Simulation summary

At the r2SCAN meta-GGA level, CdSe in F-43m (in tension along [100], other stresses relaxed) (remark: past the first instability in r2SCAN) shows a lateral strain normal to both the tensile axis and [010] at 27.5% elongation of -9.1 %, a lateral strain normal to both the tensile axis and [010] at 30% elongation of -9.6 %, a lateral strain normal to both the tensile axis and [010] at 32.5% elongation of -10.1 %, a lateral strain normal to both the tensile axis and [010] at 35% elongation of -10.6 %, a lateral strain normal to both the tensile axis and [010] at 37.5% elongation of -10.9 % and a lateral strain normal to both the tensile axis and [010] at 40% elongation of -11.3 %.